Computed values

At the DFT-r2SCAN level, the (110) surface of MgCN2 (I-42d) (9.5 Å film) (remark: doubtful: the cells may differ in a second way, such as a distortion that only some of them made, so their differences needn't come from the stated change) shows a surface energy of 0.4 J/m².
According to HSE12s, SrZn$_2$(10$\bar{1}$0) (P6$_3$/mmc, no. 194) (15.0 Å film) (remark: doubtful: it includes the strain energy of another functional's geometry) has a surface energy of 0.5 J/m².
According to DFT-PBEsol, Al$_2$B$_2$P$_3$As(11$\bar{2}$0) (P3m1, no. 156) (7.0 Å film) has a surface energy of 0.4 J/m².
According to PET-OMat-S (machine-learned potential), MgHfBi(100) (P4/nmm, no. 129) (8.7 Å film) has a surface energy of 1.0 J/m².
At the SevenNet-0 (machine-learned potential) level, the (010) surface of WSi2C3 (Imm2) (19.1 Å film) shows a surface energy of 1.6 J/m².
According to DFT-PBEsol, Co$_4$CuAl$_5$(110) (P4/mmm, no. 123) (8.0 Å film) has a surface energy of 2.2 J/m².
At the DFT-HSE06 level, CrPd$_2$Au$_6$(010) (C2/m, no. 12) (6.0 Å film) (remark: not the ground state; doubtful: it includes the strain energy of another functional's geometry) shows a surface energy of 1.2 J/m².
At the DFT-r2SCAN level, Ca$_2$ScPd$_3$(101) (P4/mmm, no. 123) (9.6 Å film) shows a surface energy of 1.3 J/m².